Calculations on aqueous Si-O scission with H2PO4⁻ as the etching species (Si(OH)2F-OSi(OH)3 cluster for SiO2) (associative pathway, 3 additional explicit waters, etchant concentration 1 mol/L) with ωB97M-V/C-PCM//B3LYP-D4 (remark: this method missed its lab check; the change with temperature is unreliable) yield a base-10 logarithm of the per-bond Eyring rate in s⁻¹ at 80 °C and an etchant concentration of 1 mol L⁻¹ of 4.5 and a base-10 logarithm of the per-bond Eyring rate in s⁻¹ at 160 °C and an etchant concentration of 1 mol L⁻¹ of 5.9.
With r²SCAN, we obtain for a free-standing [010] NW (diameter 0.57 nm) of orthorhombic platinum silicide (PtSi) (Pnma) (6 atoms per unit cell, composition Pt3Si3, T = 300 K, transport along the wire axis) (remark: not checked against measurements; magnetic here, unlike the bulk, perhaps spuriously; another spin state competes) a ballistic quantum conductance at ΔEF = -0.2 eV of 3.51 G₀, a ballistic quantum conductance at ΔEF = -0.1 eV of 3.14 G₀, a ballistic quantum conductance at ΔEF = +0.1 eV of 2.09 G₀ and a ballistic quantum conductance at ΔEF = +0.2 eV of 1.39 G₀.
With r2SCAN+rVV10, we obtain for a slab model of the orthorhombic Pca21 Hf0.5Zr0.5O2 (110) surface (free-standing, 6 cation layers) (polar c axis, layer-by-layer Hf/Zr ordering, no adsorbates) (remark: not checked against measurements; the k-mesh can miss a band edge) an average ionization potential of the two surfaces of 5.88 eV, an electron affinity referenced to the mean vacuum level of the two surfaces of 1.83 eV and a calculated Eg (counting any surface states) of 4.05 eV.
Calculations on CCO* → C2* + O* on Ru(0001) with 13.8 × 10¹⁴ O atoms/cm² present beforehand (A = 1.02 nm²) with harmonic transition-state theory on RPBE//rev-vdW-DF2 yield a log10 of the forward rate coefficient in s⁻¹ at 200 °C of -38.9, a log10 of the forward rate coefficient in s⁻¹ at 300 °C of -30.0, a log10 of the forward rate coefficient in s⁻¹ at 400 °C of -23.8 and a log10 of the site-normalized backward rate constant in s⁻¹ at unit coverages, 300 °C of 7.2.
Calculations on C in place of one Ni atom 0.1 Å below the Ni/Si-terminated NiSi(010) surface (axes b < a < c, C relaxes off the site) with rev-vdW-DF2 (remark: this method missed its lab check on pure metals; a host atom moved far off its site) yield a ΔE_subst with CH4(g) → C + 2 H2(g) as the C source and ferromagnetic Ni(s) as the Ni sink of 2.73 eV and a ΔE_seg (this site minus the equivalent site at 5.0 Å depth) of -1.68 eV.
Calculations on the point defect Ce_Mo in molybdenite (molybdenum disulfide) (P6_3/mmc) with DD-RSH-CAM (remark: less sure for a partly filled d or f shell; not checked against measurements) yield a (-/2-) thermodynamic transition level above the valence band edge of 0.70 eV and a (-/2-) thermodynamic transition level below the conduction band edge of 0.76 eV.
With r2SCAN+rVV10 on rescaled rev-vdW-DF2 geometries, we obtain for Al_Si in ScSi(010) (Sc-terminated, site depth 2.1 Å) (axes c < a < b) (remark: the same calculation in rev-vdW-DF2 missed its lab check on pure metals; run without spin, though it may be magnetic; reference state: run without spin, though it may be magnetic) a ΔE_seg (this site minus the equivalent site at 5.4 Å depth) of -0.12 eV.
Calculations on an O atom (bonded to 2 In and 1 Ga; 2.78 Å from the defect) at an O vacancy holding one H (charge -1; as H on metal; the missing O was bonded to 2 In and 1 Ga; nearest metals Ga at 1.7 Å, In at 2.3 Å, In at 2.4 Å, Ga at 3.1 Å and In at 3.2 Å) in amorphous indium gallium oxide with an atomic In:Ga ratio of 1:1 with LAK on r2SCAN geometries (remark: such values missed their lab check; a learned potential made the glass; metals trap two of the electrons, and in HSE06 such forms are almost never as stable as charge +1) yield a ¹⁷O NMR quadrupolar coupling parameter C_Q of -5.27 MHz.
Calculations on the reaction [C2H3O2]* + Hf(NO3)4 → NO3* + [C2H3O2]Hf(NO3)3 at a full inhibitor layer of acetic acid (bound by AcOH + NH2* → C2H3O2* + NH3; 4.3 per nm²) on amorphous Si3N4 with 4.3 NH2 and 4.3 NH per nm² (1.16 nm² cell) with rev-vdW-DF2//r2SCAN+rVV10 (remark: not checked against measurements; its edge-sharing tetrahedra may be unusually reactive; one patch of a glass that a learned potential made; the slab has a lower form) yield a ΔEr for non-interacting reactants going to non-interacting products of 0.88 eV.
Calculations on the reaction CoCp(CO)2 → Co(CO)2* + C5H5* (CoCp(CO)2 = dicarbonyl(cyclopentadienyl)cobalt) on amorphous Al2O3 with 7.2 OH per nm² (1.11 nm² cell, gas at 10 Pa) with transition-state theory on ωB97M-V//r2SCAN+rVV10 (remark: r2SCAN+rVV10 missed its lab check on sticking probabilities; a higher saddle may lie on the way; includes a surface proton's move; one patch of a glass that a learned potential made; other bonds change too; the product can fall back, so it assumes a further step that takes 1 s; the product is barely a minimum; the saddle covers only part of the step; the slab has a lower form; with estimated vibrations) yield a log10 of the net rate per site in s⁻¹ at 150 °C, ignoring competing reactions of -27.2, a log10 of the net rate per site in s⁻¹ at 250 °C, ignoring competing reactions of -24.8, a log10 of the net rate per site in s⁻¹ at 350 °C, ignoring competing reactions of -23.1 and a log10 of the net rate per site in s⁻¹ at 450 °C, ignoring competing reactions of -21.8.
With r2SCAN+rVV10, we obtain for calcium-doped tetragonal Hf0.5Zr0.5O2 (space group P42/nmc) with Ca on 6.25% of its cation sites and compensating vacancies on 3.12% of its O sites (stress-free, Hf15Zr15Ca2O62 SQS supercell, one configuration) (remark: this method missed its lab check; the tetragonal cell is distorted, and is tetragonal only on average) an orientationally averaged static dielectric constant, clamped cell of 32.0, a minimum principal static dielectric constant (clamped, constant strain) of 25.6, an ε2^S (static, ε1^S ≤ ε2^S ≤ ε3^S, principal values) of 30.4 and a largest principal static εr at constant strain of 40.0.
With r²SCAN, we obtain for a nearest-neighbor B_Ge–H_i pair in zinc blende SiGe (ordered alloy, ground-state structure in each charge state) (remark: the pair may not be bound; not checked against measurements) a (0/2-) thermodynamic transition level above the valence band edge of 0.75 eV, a shift per unit pressure of the (0/-2) defect level measured from the valence band edge, ET − EV of -30 meV/GPa and a shift per unit pressure of the (0/-2) trap depth measured from the conduction band edge, EC − ET of 12 meV/GPa.
With r2SCAN with semicore states, we obtain for an In atom (bonded to 5 O at 2.04 to 2.18 Å) in amorphous In-Ga-Zn oxide (In:Ga:Zn = 4:2:3) (defect-free, quenched sample 1) (remark: such values missed their lab check, which had only other elements; a learned potential made the glass) a ¹¹⁵In nuclear quadrupole coupling constant (C_Q) of 327 MHz.
Calculations on gaseous SOF3 (name: trifluorooxosulfur) with ωB97X-D3(BJ) yield an E_ZPE of 0.336 eV, a harmonic wavenumber of the lowest-frequency vibration of 230 cm-1 and an ω_max (harmonic) of 1374 cm-1.
With transition-state theory on r2SCAN+rVV10, we obtain for the reaction O-Si(nPr)(OMe)2* + H → O-Si(OMe)2* + C3H8 (ligand's removal by a hydrogen atom; following O-H* + Si(nPr)(OMe)3 → O-Si(nPr)(OMe)2* + MeOH; the grafted Si is bonded to one O of the surface) on α-cristobalite SiO2(101) with 4.9 single silanols per nm² (1.63 nm² cell) (remark: not checked against measurements) a log10 r (r in s⁻¹ per free site), from the gas phase at 1 Torr and 100 °C of -10.9, a log10 r (r in s⁻¹ per free site), from the gas phase at 1 Torr and 200 °C of -7.5, a log10 r (r in s⁻¹ per free site), from the gas phase at 1 Torr and 300 °C of -5.2 and a log10 r (r in s⁻¹ per free site), from the gas phase at 1 Torr and 400 °C of -3.6.
Calculations on gaseous Co(SiCl3)(CO)4⁺ (doublet, cation of: tetracarbonyl(trichlorosilyl)cobalt) with ωB97X-D3(BJ) yield a maximum bond angle θ(C-Co-Si) of 176 deg.